bare Ru(0001), reaction butanal → C4H7O* + H* (by C-H scission), 1.01 nm² cell by r2SCAN+rVV10 => dTS(C–H) of the bond cleaved in the reaction 1.49 Å, lower bound on the imaginary frequency along the reaction coordinate at the transition state 839 1/cm, ΔE_ZPE of the transition state with respect to the isolated reactants -0.19 eV
(101) surface of α-cristobalite SiO2 with 4.9 Q³ silanols/nm², band of the symmetric C-H stretch of CH3 bonded to Si (2 modes per cell) at the reacting site after the step O-H* + SiMe2(NMe2)2 → O-SiMe2(NMe2)* + HNMe2, 1.6 nm² cell by rev-vdW-DF2 (remark: not checked against measurements; the product may have lower forms) => IR intensity per cell from the dynamic dipole normal to the surface 3.0 km/mol
aqueous conversion of [WO2(HPO4)(OH)2(H2O)]²⁻ (octahedral, singlet, ligand bound by 1 phosphoryl O, protonated at phosphoryl O) to [WO2(PO4)(OH)(H2O)]²⁻ (octahedral, singlet, ligand bound by 2 phosphoryl O), balanced by liquid water; ligand, in any protonation state: phosphate by ωB97M-V/SMD//B3LYP-D4 with 12 explicit outer waters and a learned potential's vibrations (remark: not checked against measurements; unsure by about 10 kJ/mol) => ΔG⦵ at 25 °C 8.0 kJ mol⁻¹
gas-phase reaction Ru(dmbd)(CO)2 + SiH3NHSiH3 → RuH(N(SiH3)2)(dmbd)(CO)2, second reactant: a molecular model of an imide bridge; surface modeled: silicon nitride; dmbd: 2,3-dimethylbutadiene by ωB97M-V//ωB97X-D3(BJ) (remark: not checked against measurements; the new group bends back onto the metal, which a surface may not allow) => ΔrH(298 K) -15.7 kJ mol⁻¹, free enthalpy of reaction ΔrG at 100 °C and 1 bar 60.6 kJ mol⁻¹, free enthalpy of reaction ΔrG at 200 °C and 1 bar 80.9 kJ mol⁻¹, free enthalpy of reaction ΔrG at 300 °C and 1 bar 101.0 kJ mol⁻¹, free enthalpy of reaction ΔrG at 400 °C and 1 bar 120.8 kJ mol⁻¹
AlCl3/Si(111):F, with each top-layer Si bonded to a single F, coverage 0.87 per nm², intact by rev-vdW-DF2//r2SCAN+rVV10 (remark: not checked against measurements; an idealized termination; counts from the monomer, though the vapour can be largely dimers) => adsorption energy, defined as E(adsorbate/surface) − E(surface) − E(free adsorbate) -0.46 eV
the gas-phase dissociation AsFBr2 → AsBr2 + F by PBE0-D3(BJ)//ωB97X-D3(BJ) (remark: not checked against measurements) => bond dissociation energy D_0 4.29 eV
reduced-density amorphous InGaZnO4 (ρ = 5.24 g cm⁻³), O atom (bonded to 2 Ga and 2 Zn at 1.88 to 2.08 Å), defect-free, quenched sample 8 by r2SCAN (remark: such values missed their lab check; a learned potential made the glass) => oxygen-17 quadrupolar coupling C_Q -2.88 MHz, quadrupolar asymmetry 0.41
amorphous In-Ga-Zn-O (In:Ga:Zn = 3:1:2), O atom (bonded to 2 In and 1 Ga; 3.28 Å from the defect) at interstitial H (charge +1; as a hydroxyl; nearest metals Zn at 2.5 Å, In at 2.5 Å, Zn at 2.7 Å, In at 2.8 Å and Ga at 3.5 Å) by r2SCAN (remark: not checked against measurements; a learned potential made the glass; includes a lasting rearrangement of the glass; without the cell's charged background, about 0.2 eV higher per unit of positive charge; with the core hole its sign may differ) => initial-state chemical shift of the O 1s binding energy from its mean in the defect-free film 0.31 eV, initial-state oxygen 1s core-electron binding energy minus that of the same atom without the defect 0.16 eV